Relaxed structures from a DFT study of V on Al's site at the 1/2⟨110⟩ 60° dislocation in Al (Fm-3m)

They can include metastable forms and reference structures, such as a clean host or a free molecule. Learned potentials proposed many of the starting structures, and made any amorphous part.

The defect in the dipole's cell (Al629V), relaxed in PBEsol with the first 423 atoms held:
630
Lattice="43.3893 0 -0.7098 1.2841 27.7781 0.7352 0 0 8.5178" pbc="T T T"
Al 25.912 0.876 -0.267
Al 20.826 1.059 -0.305
Al 42.283 10.453 -0.291
Al 39.009 12.646 -0.262
Al 30.989 0.85 -0.162
Al 27.617 3.15 -0.191
Al 22.583 3.271 -0.233
Al 24.313 5.518 -0.17
Al 40.767 8.048 -0.192
Al 37.442 10.248 -0.186
Al 36.067 0.99 -0.058
Al 32.639 3.179 -0.118
Al 37.671 3.33 -0.068
Al 29.294 5.449 -0.14
Al 34.268 5.519 -0.109
Al 39.254 5.678 -0.104
Al 35.867 7.873 -0.133
Al 41.154 1.187 -0.003
Al 42.734 3.523 -0.03
Al 2.209 8.272 0.344
Al 3.698 10.674 0.251
Al 0.896 5.864 0.652
Al 35.736 26.431 0.666
Al 2.873 1.386 0.794
Al 4.491 3.717 0.83
Al 39.265 24.295 0.781
Al 44.328 24.488 0.819
Al 40.845 26.63 0.753
Al 41.233 19.77 0.943
Al 42.745 22.14 0.854
Al 8.019 1.49 0.991
Al 42.991 15.171 1.014
Al 39.718 17.365 1.043
Al 23.372 0.953 1.127
Al 18.273 1.177 1.109
Al 13.153 1.408 1.09
Al 9.747 3.768 1.118
Al 6.125 5.994 1.135
Al 41.42 12.756 1.096
Al 28.449 0.841 1.194
Al 25.104 3.194 1.203
Al 20.053 3.373 1.179
Al 14.944 3.61 1.175
Al 21.814 5.596 1.242
Al 43.195 8.152 1.166
Al 39.868 10.345 1.187
Al 33.527 0.907 1.316
Al 30.129 3.143 1.265
Al 35.153 3.246 1.332
Al 26.805 5.466 1.262
Al 31.78 5.468 1.298
Al 36.758 5.592 1.316
Al 16.768 5.804 1.251
Al 41.759 5.77 1.322
Al 11.492 6.012 1.274
Al 18.676 8.045 1.302
Al 38.322 7.954 1.264
Al 13.914 8.303 1.338
Al 38.609 1.086 1.392
Al 40.196 3.424 1.367
Al 9.278 8.399 1.398
Al 15.6 10.571 1.396
Al 10.841 10.766 1.463
Al 12.485 13.056 1.479
Al 14.131 15.335 1.505
Al 9.285 15.421 1.545
Al 15.8 17.611 1.541
Al 2.543 26.828 1.519
Al 4.59 8.361 1.597
Al 6.091 10.733 1.584
Al 7.673 13.087 1.55
Al 4.438 15.35 1.617
Al 1.169 17.57 1.647
Al 6.042 17.709 1.586
Al 10.927 17.733 1.557
Al 2.744 19.945 1.594
Al 12.593 20.028 1.586
Al 7.667 20.05 1.58
Al 4.342 22.299 1.57
Al 14.298 22.302 1.631
Al 9.317 22.37 1.6
Al 5.97 24.639 1.578
Al 7.621 26.969 1.622
Al 2.851 12.971 1.67
Al 16.026 24.549 1.694
Al 10.992 24.67 1.651
Al 12.698 26.944 1.728
Al 1.298 10.569 1.763
Al 17.784 26.762 1.766
Al 1.9 3.621 2.147
Al 38.295 26.529 2.14
Al 0.314 1.288 2.159
Al 3.465 5.945 2.217
Al 36.709 24.197 2.152
Al 41.802 24.394 2.223
Al 43.389 26.731 2.198
Al 5.437 1.463 2.298
Al 43.678 19.864 2.326
Al 40.24 22.048 2.268
Al 7.12 3.751 2.441
Al 43.83 12.869 2.449
Al 42.132 17.473 2.403
Al 20.826 1.059 2.534
Al 15.714 1.298 2.523
Al 10.59 1.477 2.476
Al 42.283 10.453 2.548
Al 40.58 15.061 2.495
Al 25.912 0.876 2.572
Al 27.617 3.15 2.649
Al 22.583 3.271 2.606
Al 17.508 3.488 2.596
Al 12.357 3.721 2.583
Al 40.767 8.048 2.648
Al 39.009 12.646 2.577
Al 30.989 0.85 2.677
Al 32.639 3.179 2.722
Al 29.294 5.449 2.7
Al 24.312 5.518 2.669
Al 34.268 5.519 2.73
Al 19.304 5.694 2.663
Al 39.254 5.678 2.736
Al 14.176 5.92 2.684
Al 8.78 6.023 2.666
Al 35.867 7.873 2.706
Al 16.274 8.166 2.736
Al 37.442 10.248 2.653
Al 36.067 0.99 2.781
Al 41.154 1.187 2.837
Al 37.671 3.33 2.771
Al 42.734 3.523 2.809
Al 11.592 8.408 2.785
Al 17.988 10.436 2.791
Al 13.221 10.698 2.846
Al 6.946 8.365 2.88
Al 8.466 10.761 2.934
Al 14.886 12.964 2.875
Al 10.078 13.096 2.929
Al 16.541 15.235 2.907
Al 11.711 15.399 2.942
Al 5.264 13.044 3.023
Al 6.861 15.402 2.995
Al 3.602 17.651 3.031
Al 8.484 17.739 2.988
Al 13.367 17.689 2.969
Al 5.204 20.01 3.003
Al 15.051 19.967 3.008
Al 10.131 20.057 3.002
Al 1.852 22.226 2.984
Al 6.83 22.35 3.002
Al 11.806 22.353 3.037
Al 3.457 24.572 2.968
Al 8.481 24.676 3.034
Al 5.082 26.911 2.983
Al 3.698 10.674 3.091
Al 2.017 15.271 3.087
Al 16.796 22.224 3.058
Al 18.557 24.448 3.121
Al 13.506 24.626 3.097
Al 10.161 26.978 3.105
Al 2.209 8.272 3.184
Al 20.337 26.644 3.191
Al 15.237 26.868 3.173
Al 0.896 5.864 3.491
Al 35.736 26.431 3.505
Al 2.873 1.386 3.633
Al 39.265 24.295 3.62
Al 40.845 26.63 3.592
Al 4.491 3.717 3.669
Al 42.745 22.14 3.694
Al 44.328 24.488 3.658
Al 8.019 1.49 3.83
Al 41.233 19.77 3.782
Al 18.273 1.177 3.948
Al 13.153 1.408 3.929
Al 41.42 12.756 3.935
Al 42.991 15.171 3.853
Al 39.718 17.365 3.882
Al 28.449 0.841 4.033
Al 23.372 0.953 3.966
Al 25.104 3.194 4.042
Al 20.053 3.373 4.018
Al 14.944 3.61 4.014
Al 9.747 3.768 3.958
Al 6.125 5.994 3.974
Al 43.195 8.152 4.005
Al 39.868 10.345 4.027
Al 30.129 3.143 4.105
Al 26.805 5.466 4.102
Al 31.78 5.468 4.137
Al 21.814 5.596 4.082
Al 16.768 5.804 4.09
Al 11.492 6.012 4.114
Al 18.676 8.045 4.142
Al 38.322 7.954 4.104
Al 33.527 0.907 4.155
Al 38.609 1.086 4.231
Al 35.153 3.246 4.171
Al 40.196 3.424 4.206
Al 36.758 5.592 4.155
Al 41.759 5.77 4.161
Al 13.914 8.303 4.177
Al 9.278 8.399 4.238
Al 15.6 10.571 4.235
Al 10.841 10.766 4.302
Al 12.485 13.056 4.318
Al 14.131 15.335 4.344
Al 4.59 8.361 4.436
Al 6.091 10.733 4.423
Al 7.673 13.087 4.389
Al 9.285 15.421 4.384
Al 15.8 17.611 4.38
Al 6.042 17.709 4.425
Al 10.927 17.733 4.397
Al 2.744 19.945 4.433
Al 12.593 20.028 4.425
Al 7.667 20.05 4.419
Al 4.342 22.299 4.409
Al 9.317 22.37 4.44
Al 5.97 24.639 4.417
Al 2.543 26.828 4.358
Al 2.851 12.971 4.509
Al 4.438 15.35 4.456
Al 1.169 17.57 4.487
Al 14.298 22.302 4.47
Al 16.026 24.549 4.533
Al 10.992 24.67 4.49
Al 7.621 26.969 4.461
Al 1.298 10.569 4.602
Al 17.784 26.762 4.605
Al 12.698 26.944 4.567
Al 0.314 1.288 4.998
Al 1.9 3.621 4.986
Al 36.709 24.197 4.991
Al 38.295 26.529 4.98
Al 43.389 26.731 5.037
Al 5.437 1.463 5.137
Al 3.465 5.945 5.056
Al 40.24 22.048 5.107
Al 41.802 24.394 5.062
Al 42.132 17.473 5.243
Al 43.678 19.864 5.165
Al 10.59 1.477 5.316
Al 7.12 3.751 5.281
Al 43.83 12.869 5.289
Al 40.58 15.061 5.334
Al 25.912 0.876 5.411
Al 20.826 1.059 5.374
Al 15.714 1.298 5.362
Al 22.583 3.271 5.445
Al 17.508 3.488 5.436
Al 12.357 3.721 5.422
Al 42.283 10.453 5.387
Al 39.009 12.646 5.417
Al 30.989 0.85 5.516
Al 27.617 3.15 5.488
Al 29.294 5.449 5.539
Al 24.312 5.518 5.508
Al 19.304 5.694 5.502
Al 14.176 5.92 5.523
Al 8.78 6.023 5.506
Al 35.867 7.873 5.545
Al 40.767 8.048 5.487
Al 37.442 10.248 5.493
Al 36.067 0.99 5.62
Al 32.639 3.179 5.561
Al 37.671 3.33 5.61
Al 42.734 3.523 5.648
Al 34.268 5.519 5.57
Al 39.254 5.678 5.575
Al 16.274 8.166 5.576
Al 11.592 8.408 5.624
Al 17.988 10.436 5.63
Al 41.154 1.187 5.676
Al 6.946 8.365 5.72
Al 13.221 10.698 5.685
Al 14.886 12.964 5.714
Al 16.541 15.235 5.746
Al 8.466 10.761 5.773
Al 10.078 13.096 5.768
Al 6.861 15.402 5.835
Al 11.711 15.399 5.781
Al 8.484 17.739 5.827
Al 13.367 17.689 5.809
Al 5.204 20.01 5.842
Al 15.051 19.967 5.847
Al 10.131 20.057 5.841
Al 1.852 22.226 5.823
Al 6.83 22.35 5.841
Al 3.457 24.572 5.807
Al 5.082 26.911 5.823
Al 3.698 10.674 5.93
Al 5.264 13.044 5.863
Al 2.017 15.271 5.926
Al 3.602 17.651 5.871
Al 16.796 22.224 5.897
Al 11.806 22.353 5.877
Al 13.506 24.626 5.936
Al 8.481 24.676 5.873
Al 10.161 26.978 5.945
Al 2.209 8.272 6.023
Al 18.557 24.448 5.96
Al 20.337 26.644 6.031
Al 15.237 26.868 6.012
Al 0.896 5.864 6.33
Al 35.736 26.431 6.344
Al 40.845 26.63 6.432
Al 2.873 1.386 6.472
Al 4.491 3.717 6.508
Al 42.745 22.14 6.533
Al 39.265 24.295 6.459
Al 44.328 24.488 6.497
Al 41.233 19.77 6.622
Al 8.019 1.49 6.669
Al 42.991 15.171 6.692
Al 39.718 17.365 6.722
Al 23.372 0.953 6.806
Al 18.273 1.177 6.787
Al 13.153 1.408 6.769
Al 9.747 3.768 6.797
Al 6.125 5.994 6.814
Al 43.195 8.152 6.845
Al 41.42 12.756 6.775
Al 28.449 0.841 6.873
Al 30.129 3.143 6.944
Al 25.104 3.194 6.882
Al 20.053 3.373 6.858
Al 14.944 3.61 6.853
Al 26.805 5.466 6.941
Al 21.814 5.596 6.921
Al 16.768 5.804 6.929
Al 38.322 7.954 6.943
Al 39.868 10.345 6.866
Al 33.527 0.907 6.995
Al 35.153 3.246 7.01
Al 40.196 3.424 7.046
Al 31.78 5.468 6.976
Al 36.758 5.592 6.995
Al 41.759 5.77 7
Al 11.493 6.012 6.953
Al 18.676 8.045 6.981
Al 13.914 8.303 7.016
Al 38.609 1.086 7.071
Al 9.278 8.399 7.077
Al 15.6 10.571 7.074
Al 10.841 10.766 7.142
Al 7.673 13.087 7.228
Al 12.485 13.056 7.157
Al 14.131 15.335 7.183
Al 9.285 15.421 7.223
Al 15.8 17.611 7.219
Al 10.927 17.733 7.236
Al 4.342 22.299 7.248
Al 2.543 26.828 7.197
Al 4.59 8.361 7.275
Al 6.091 10.733 7.262
Al 2.851 12.971 7.348
Al 4.438 15.35 7.295
Al 1.169 17.57 7.326
Al 6.042 17.709 7.265
Al 2.744 19.945 7.273
Al 12.593 20.028 7.264
Al 7.667 20.05 7.258
Al 14.298 22.302 7.31
Al 9.317 22.37 7.279
Al 5.97 24.639 7.256
Al 10.992 24.67 7.33
Al 7.621 26.969 7.301
Al 1.298 10.569 7.442
Al 16.026 24.549 7.372
Al 17.784 26.762 7.445
Al 12.698 26.944 7.406
Al 0.314 1.288 7.838
Al 1.9 3.621 7.826
Al 36.709 24.197 7.831
Al 38.295 26.529 7.819
Al 3.465 5.945 7.895
Al 40.24 22.048 7.947
Al 41.802 24.394 7.901
Al 43.389 26.731 7.876
Al 5.437 1.463 7.977
Al 43.678 19.864 8.005
Al 7.12 3.751 8.12
Al 43.83 12.869 8.128
Al 42.132 17.473 8.082
Al 15.714 1.298 8.202
Al 10.59 1.477 8.155
Al 40.58 15.061 8.174
Al 17.508 3.488 8.275
Al 12.357 3.721 8.262
Al 19.304 5.694 8.341
Al 8.78 6.023 8.345
Al 14.176 5.92 8.362
Al 16.274 8.166 8.415
Al 11.592 8.408 8.464
Al 17.988 10.436 8.47
Al 13.221 10.698 8.524
Al 6.946 8.365 8.559
Al 8.466 10.761 8.613
Al 14.886 12.964 8.553
Al 10.078 13.096 8.607
Al 16.541 15.235 8.586
Al 11.711 15.399 8.621
Al 13.367 17.689 8.648
Al 3.457 24.572 8.647
Al 5.264 13.044 8.702
Al 6.861 15.402 8.674
Al 3.602 17.651 8.71
Al 8.484 17.739 8.667
Al 5.204 20.01 8.681
Al 15.051 19.967 8.687
Al 10.131 20.057 8.68
Al 1.852 22.226 8.663
Al 16.796 22.224 8.737
Al 6.83 22.35 8.681
Al 11.806 22.353 8.716
Al 8.481 24.676 8.713
Al 5.082 26.911 8.662
Al 2.017 15.271 8.766
Al 18.557 24.448 8.8
Al 13.506 24.626 8.776
Al 10.161 26.978 8.784
Al 20.337 26.644 8.87
Al 15.237 26.868 8.852
Al 34.19 12.454 -0.155
Al 26.023 7.796 -0.125
Al 30.943 7.768 -0.119
Al 21.111 7.944 -0.125
Al 27.688 10.116 -0.096
Al 32.57 10.106 -0.123
Al 22.818 10.222 -0.078
Al 29.334 12.429 -0.083
Al 30.982 14.696 -0.091
Al 24.494 12.505 -0.044
Al 26.174 14.844 -0.02
Al 29.349 19.324 0.049
Al 27.031 21.765 0.187
Al 32.453 21.813 0.312
Al 28.828 24.018 0.333
Al 23.652 24.223 0.282
Al 25.458 26.409 0.372
Al 30.576 26.319 0.467
Al 34.111 24.092 0.636
Al 37.709 21.954 0.809
Al 38.172 14.949 1.142
Al 36.398 19.545 1.118
Al 36.599 12.544 1.216
Al 34.909 17.14 1.215
Al 28.479 7.766 1.296
Al 33.406 7.807 1.298
Al 23.564 7.86 1.292
Al 25.254 10.142 1.328
Al 30.123 10.087 1.312
Al 35.01 10.162 1.271
Al 31.766 12.404 1.308
Al 28.534 14.785 1.337
Al 33.367 14.755 1.283
Al 30.125 17.033 1.338
Al 20.394 10.323 1.354
Al 26.909 12.465 1.356
Al 22.077 12.6 1.389
Al 17.28 12.84 1.433
Al 23.756 14.877 1.422
Al 25.453 17.127 1.402
Al 31.663 19.436 1.412
Al 18.947 15.117 1.466
Al 20.644 17.391 1.508
Al 27.054 19.34 1.464
Al 22.344 19.673 1.569
Al 17.505 19.878 1.587
Al 29.782 21.765 1.605
Al 24.385 21.923 1.63
Al 19.298 22.127 1.638
Al 26.243 24.089 1.715
Al 21.095 24.338 1.704
Al 31.462 24.054 1.85
Al 28.015 26.339 1.82
Al 22.897 26.527 1.778
Al 33.161 26.347 2.003
Al 35.137 21.869 2.09
Al 38.805 19.667 2.424
Al 37.315 17.248 2.539
Al 35.764 14.846 2.637
Al 26.019 7.794 2.714
Al 30.941 7.772 2.72
Al 21.111 7.943 2.715
Al 27.687 10.094 2.739
Al 32.565 10.107 2.718
Al 34.18 12.46 2.686
Al 30.927 14.734 2.748
Al 32.504 17.074 2.716
Al 34.019 19.445 2.703
Al 22.814 10.214 2.757
Al 29.326 12.413 2.75
Al 24.479 12.482 2.793
Al 19.675 12.716 2.831
Al 26.125 14.751 2.829
Al 27.791 17.037 2.76
Al 21.343 14.995 2.863
Al 23.046 17.267 2.9
Al 18.227 17.508 2.947
Al 29.359 19.427 2.915
Al 24.747 19.516 2.94
Al 19.945 19.775 2.999
Al 27.068 21.769 3.027
Al 32.473 21.821 3.147
Al 21.829 22.022 3.051
Al 23.66 24.217 3.126
Al 28.837 24.038 3.171
Al 25.458 26.411 3.211
Al 30.58 26.321 3.306
Al 34.113 24.096 3.477
Al 37.71 21.955 3.648
Al 38.174 14.949 3.982
Al 36.402 19.547 3.958
Al 28.478 7.769 4.139
Al 33.407 7.806 4.137
Al 23.562 7.857 4.132
Al 35.008 10.165 4.109
Al 31.748 12.42 4.146
Al 36.595 12.545 4.053
Al 33.342 14.77 4.117
Al 34.909 17.138 4.053
Al 25.247 10.134 4.171
Al 30.123 10.09 4.151
Al 20.394 10.32 4.194
Al 26.902 12.413 4.198
Al 22.073 12.593 4.234
Al 28.516 14.752 4.219
Al 30.113 17.07 4.219
Al 17.284 12.84 4.272
Al 23.724 14.855 4.261
Al 18.948 15.117 4.307
Al 25.441 17.099 4.277
Al 20.646 17.391 4.347
Al 27.057 19.348 4.336
Al 31.692 19.448 4.253
Al 22.369 19.662 4.403
Al 17.503 19.88 4.425
Al 29.811 21.794 4.452
Al 24.418 21.896 4.457
Al 19.302 22.125 4.477
Al 21.099 24.337 4.541
Al 26.247 24.087 4.556
Al 22.893 26.53 4.617
Al 31.476 24.06 4.69
Al 28.018 26.337 4.661
Al 33.167 26.352 4.844
Al 35.14 21.872 4.932
Al 38.804 19.665 5.265
Al 37.313 17.247 5.378
Al 34.176 12.462 5.523
Al 35.763 14.845 5.47
Al 34.027 19.449 5.548
Al 26.019 7.793 5.554
Al 30.941 7.771 5.56
Al 21.111 7.943 5.554
Al 27.686 10.09 5.586
Al 32.566 10.106 5.553
Al 22.814 10.215 5.603
Al 29.328 12.409 5.597
Al 24.479 12.481 5.635
Al 26.123 14.75 5.647
Al 30.923 14.741 5.605
Al 32.51 17.072 5.555
Al 19.676 12.716 5.673
Al 21.346 14.996 5.71
Al 27.772 17.05 5.75
Al 23.05 17.267 5.745
Al 29.357 19.42 5.712
Al 18.227 17.508 5.786
Al 24.741 19.525 5.809
Al 19.946 19.775 5.833
Al 27.067 21.761 5.87
Al 21.824 22.027 5.886
Al 32.453 21.806 5.992
Al 28.839 24.027 6.016
Al 23.659 24.22 5.957
Al 30.581 26.321 6.146
Al 25.458 26.412 6.052
Al 34.107 24.092 6.316
Al 37.711 21.954 6.489
Al 38.172 14.949 6.819
Al 36.403 19.545 6.8
Al 35.009 10.163 6.947
Al 36.598 12.544 6.893
Al 34.912 17.139 6.891
Al 28.479 7.765 6.979
Al 33.406 7.806 6.976
Al 23.565 7.86 6.971
Al 25.254 10.14 7.014
Al 30.124 10.083 6.994
Al 20.395 10.322 7.033
Al 31.765 12.404 6.981
Al 26.91 12.46 7.04
Al 33.365 14.758 6.95
Al 22.077 12.6 7.077
Al 17.281 12.84 7.111
Al 28.531 14.785 7.093
Al 23.758 14.876 7.103
Al 18.947 15.117 7.149
Al 30.116 17.046 7.089
Al 31.666 19.427 7.094
Al 25.447 17.14 7.163
Al 20.645 17.39 7.184
Al 27.046 19.348 7.217
Al 22.343 19.679 7.239
Al 17.505 19.879 7.264
Al 29.755 21.74 7.308
Al 24.383 21.925 7.291
Al 19.298 22.128 7.315
Al 26.248 24.084 7.392
Al 21.093 24.34 7.38
Al 31.452 24.045 7.525
Al 28.016 26.334 7.502
Al 22.895 26.527 7.456
Al 33.158 26.343 7.683
Al 35.131 21.867 7.769
Al 38.806 19.667 8.105
Al 37.314 17.248 8.217
Al 35.766 14.842 8.312
Al 32.521 17.055 8.394
Al 34.012 19.445 8.383
Al 19.676 12.719 8.511
Al 21.358 15 8.546
V 27.801 17.071 8.509
Al 23.042 17.286 8.582
Al 18.227 17.508 8.626
Al 24.695 19.577 8.645
Al 19.941 19.779 8.675
Al 21.816 22.031 8.729
